Calculated properties

When Hg8Cd7RhTe8Se8 in P1 is calculated with r2SCAN+rVV10, the compression modulus is 48 GPa.